LC-ωPBE-D3(BJ)/SMD//B3LYP-D4 run on the aqueous cleavage of the Hf-O bond of Hf(OH)F2-OHf(OH)3 (a cluster model of HfO2) by HF2⁻, 3 further explicit waters, etchant at 1 mol/L, a path on which the metal first binds the new group (remark: this method missed its lab check; includes the metal's uptake of water; the metal may hold too few waters; forms with a further bridge, which can be much lower, were left out) finished: relative Gibbs energy of the post-reaction complex (25 °C, separated reactants as zero) = -180.7 kJ mol⁻¹
LC-ωPBE-D3(BJ)/SMD//B3LYP-D4 run on aqueous Ti-O scission with F⁻ as the etching species (Ti(OH)2F-OTi(OH)3 cluster for TiO2), 3 additional explicit water molecules, 1 M etchant, pathway in which the metal first binds the incoming group (remark: this method missed its lab check; includes the metal's uptake of water; the metal may hold too few waters; forms with a further bridge, which can be much lower, were left out) finished: relative Gibbs energy of the post-reaction complex (25 °C, separated reactants as zero) = 0.8 kJ mol⁻¹
PBE0-D3(BJ)/SMD//B3LYP-D4 run on H3PO4-induced splitting of Si(OH)3-OSi(OH)3 (SiO2 model cluster) at its Si–O bond under aqueous conditions, explicit solvation by 2 further H2O, 1 mol dm⁻³ etchant, by an associative mechanism (remark: this method missed its lab check) finished: relative Gibbs energy of the post-reaction complex (25 °C, separated reactants as zero) = 6.8 kJ mol⁻¹
PBE0-D3(BJ)/SMD//B3LYP-D4 run on hydrolytic cleavage of the silicon–oxygen bond of the SiO2 model compound Si(OH)2F-OSi(OH)3 by H3O⁺ in aqueous acid, explicit solvation by 6 further H2O, 1 mol dm⁻³ etchant, by an associative mechanism (remark: this method missed its lab check; probably too high, as the hydronium must stay beside the bond) finished: relative Gibbs energy of the post-reaction complex (25 °C, separated reactants as zero) = 18.5 kJ mol⁻¹
PBE0-D3(BJ)/SMD//B3LYP-D4 run on attack of aqueous F⁻ that breaks the Si–Si bond of the SiGe cluster model Si(OH)3-Si(SiH3)(GeH3)2, explicit solvation by 3 further H2O, 1 mol dm⁻³ etchant, by an associative mechanism (remark: this method missed its lab check) finished: relative Gibbs energy of the post-reaction complex (25 °C, separated reactants as zero) = -52.2 kJ mol⁻¹
r2SCAN-D4/SMD//B3LYP-D4 run on the aqueous cleavage of the Sn-O bond of SnF3-OSi(OH)3 (a cluster model of a silicate of Sn) by H2O2 (keeping its O-O bond), 3 further explicit waters, etchant at 1 mol/L, a path on which the metal first binds the new group (remark: this method missed its lab check; includes the metal's uptake of water; the metal may hold too few waters; forms with a further bridge, which can be much lower, were left out) finished: relative Gibbs energy of the post-reaction complex (25 °C, separated reactants as zero) = -109.5 kJ mol⁻¹
ωB97M-V/SMD//B3LYP-D4 run on silicon–hydrogen bond cleavage by the NH2O⁻ ion in water for silicon modeled as a Si(SiH3)(OH)2-H cluster, explicit solvation by 3 further H2O, 1 mol dm⁻³ etchant, by an associative mechanism (remark: this method missed its lab check) finished: relative Gibbs energy of the post-reaction complex (25 °C, separated reactants as zero) = -100.5 kJ mol⁻¹
PBE0-D3(BJ)/SMD//B3LYP-D4 run on HO2⁻-mediated cleavage of the Si-N bond of the silicon nitride cluster model Si(OH)F2-NHSiH3 in water, the O-O bond of HO2⁻ staying intact, explicit solvation by 3 further H2O, 1 mol dm⁻³ etchant, by an associative mechanism (remark: this method missed its lab check) finished: relative Gibbs energy of the post-reaction complex (25 °C, separated reactants as zero) = -52.4 kJ mol⁻¹
ωB97M-V/SMD//B3LYP-D4 run on the aqueous cleavage of the Zr-O bond of Zr(OH)3-OZr(OH)3 (a cluster model of ZrO2) by HF2⁻, 6 further explicit waters, etchant at 1 mol/L, a path on which the metal first binds the new group (remark: this method missed its lab check; includes the metal's uptake of water; the metal may hold too few waters; forms with a further bridge, which can be much lower, were left out) finished: relative Gibbs energy of the post-reaction complex (25 °C, separated reactants as zero) = -134.5 kJ mol⁻¹
PBE0-D3(BJ)/SMD//B3LYP-D4 run on oxidation of the Si-C linkage of Si(OH)F2-CH2SiH3 (a SiC or SiCO cluster model) by H2O2 and F⁻ anion in aqueous solution, nonconcerted oxidation, 3 additional explicit H₂O, 1 M preformed etchant complex (remark: this method missed its lab check) finished: relative Gibbs energy of the post-reaction complex (25 °C, separated reactants as zero) = -314.4 kJ mol⁻¹
ωB97M-V/C-PCM//B3LYP-D4 run on the aqueous cleavage of the Si-Si bond of SiH3-SiH3 (a cluster model of silicon) by OH⁻, 6 further explicit waters, etchant at 1 mol/L, associative path (remark: this method missed its lab check) finished: relative Gibbs energy of the post-reaction complex (25 °C, separated reactants as zero) = -79.1 kJ mol⁻¹
ωB97M-V/C-PCM//B3LYP-D4 run on Si–O bond cleavage in SiF3-OPO(OH)2 (a cluster model of phosphosilicate glass) by HF in aqueous solution, explicit solvation by 3 further H2O, 1 mol dm⁻³ etchant, by an associative mechanism (remark: this method missed its lab check) finished: relative Gibbs energy of the post-reaction complex (25 °C, separated reactants as zero) = -34.5 kJ mol⁻¹
ωB97M-V/SMD//B3LYP-D4 run on Sn–O bond cleavage in the Sn(OH)3–OIn(OH)2(H2O) cluster (model of oxides of In, Ga, Zn or Sn such as IGZO or ITO) by aqueous OH⁻, 3 more waters included explicitly, 1 mol dm⁻³ etchant, proceeds by hydrolysis (remark: this method missed its lab check; includes the metal's uptake of water; the metal may hold too few waters; forms with a further bridge, which can be much lower, were left out) finished: relative Gibbs energy of the post-reaction complex (25 °C, separated reactants as zero) = -101.1 kJ mol⁻¹
ωB97M-V/C-PCM//B3LYP-D4 run on F⁻-induced rupture of the Si–Si bond in the model silicon cluster SiF3-SiH3 in water with NH4⁺ present, associative reaction path, 1 M etchant as a preformed complex, 3 added explicit waters (remark: this method missed its lab check) finished: relative Gibbs energy of the post-reaction complex (25 °C, separated reactants as zero) = -134.0 kJ mol⁻¹
ωB97M-V/C-PCM//B3LYP-D4 run on aqueous-phase reaction of OH⁻ and N(CH3)4⁺ with the silicon cluster model Si(SiH3)3-SiH3 that breaks the Si–Si bond, associative reaction path, 1 M etchant as a preformed complex, 3 added explicit waters (remark: this method missed its lab check) finished: relative Gibbs energy of the post-reaction complex (25 °C, separated reactants as zero) = -57.1 kJ mol⁻¹
r2SCAN-D4/SMD//B3LYP-D4 run on HO2⁻-mediated cleavage of the Si-N bond of the silicon nitride cluster model SiH(OH)2-NHSiH3 in water, the O-O bond of HO2⁻ staying intact, explicit solvation by 3 further H2O, 1 mol dm⁻³ etchant, by an associative mechanism (remark: this method missed its lab check) finished: relative Gibbs energy of the post-reaction complex (25 °C, separated reactants as zero) = -35.5 kJ mol⁻¹
r2SCAN-D4/SMD//B3LYP-D4 run on the aqueous cleavage of the Zr-O bond of Zr(OH)3-OZr(OH)3 (a cluster model of ZrO2) by HF, no further explicit waters, etchant at 1 mol/L, a path on which the metal first binds the new group (remark: this method missed its lab check; includes the metal's uptake of water; the metal may hold too few waters; forms with a further bridge, which can be much lower, were left out) finished: relative Gibbs energy of the post-reaction complex (25 °C, separated reactants as zero) = -27.6 kJ mol⁻¹
DLPNO-CCSD(T)/CBS//B3LYP-D4 plus ωB97M-V/SMD solvation run on the aqueous cleavage of the Si-O bond of Si(OSiH3)F2-OSiH3 (a cluster model of SiO2) by water, 2 further explicit waters, in pure water, associative path (remark: this method missed its lab check) finished: relative Gibbs energy of the post-reaction complex (25 °C, separated reactants as zero) = 36.7 kJ mol⁻¹
PBE0-D3(BJ)/SMD//B3LYP-D4 run on HF2⁻ attack on a MoO2(OH)-OMoO2OH cluster representing MoO3 with Mo–O bond rupture in aqueous medium, 1 extra explicit water, etchant concentration 1 mol dm⁻³, route on which the metal binds the new group first (remark: this method missed its lab check; includes the metal's uptake of water; the metal may hold too few waters; with so few waters the separated reactants lie too high, so the etchant seems too reactive; forms with a further bridge, which can be much lower, were left out) finished: relative Gibbs energy of the post-reaction complex (25 °C, separated reactants as zero) = -26.6 kJ mol⁻¹
ωB97M-V/SMD//B3LYP-D4 run on the aqueous cleavage of the Nb-N bond of NbO(OH)2-NHNbO(OH)2 (a cluster model of the oxidised surface of a nitride of Nb) by H3PO4, 3 further explicit waters, etchant at 1 mol/L, a path on which the metal first binds the new group (remark: this method missed its lab check; includes the metal's uptake of water; the metal may hold too few waters; forms with a further bridge, which can be much lower, were left out) finished: relative Gibbs energy of the post-reaction complex (25 °C, separated reactants as zero) = -153.8 kJ mol⁻¹
PBE0-D3(BJ)/SMD//B3LYP-D4 run on the aqueous oxidation of the Si-Si bond of SiF3-SiF3 (a cluster model of silicon) by HO2⁻, 3 further explicit waters, etchant at 1 mol/L, multistep oxidation (remark: this method missed its lab check) finished: relative Gibbs energy of the post-reaction complex (25 °C, separated reactants as zero) = -646.9 kJ mol⁻¹